formula	case	method	remark	result
β-Si$_{3}$N$_{4}$(10$\bar{1}$0) slab carrying 4.5 NH$_{2}$ and 4.5 NH per square nanometer	recoil ejection of N from the surface, N sitting 2.70 Å below the top atom, 3-fold coordinated to substrate Si, kicked straight out along the normal, lateral cell area 1.32 nm², 0 K	r²SCAN molecular dynamics	not checked against measurements; it passes close to another atom	threshold recoil energy 17.2 eV; ratio of the threshold recoil energy to the frozen-atom removal energy 1.54
($\bar{1}$11) surface of monoclinic HfO$_{2}$, hydroxylated with 2.3 terminal and 2.3 bridging OH groups per nm², after exchange of OH for Br at 0.8 per nm²	recoil ejection of Hf from the surface, outward normal kick, Hf site with 6 Hf-O and 1 Hf-Br bonds to the surface, 2.12 Å down from the uppermost atom, 1.31 nm² surface cell at 0 K	r²SCAN molecular dynamics	not checked against measurements; it passes close to another atom	threshold recoil energy (at which the Hf leaves as HfBrO(OH)) 21.6 eV
initially bare diamond(100), with symmetric dimers (2×1), then modified (added F: 7.9 per nm²)	recoil ejection of F from the surface, F recoil perpendicular to and away from the surface, outermost site, 1 F–C surface bond, cell area 1.01 nm², 0 K	r²SCAN molecular dynamics	this method missed its lab check on differences between elements' cohesive energies	threshold recoil energy 5.60 eV; ratio of the threshold recoil energy to the frozen-atom removal energy 1.12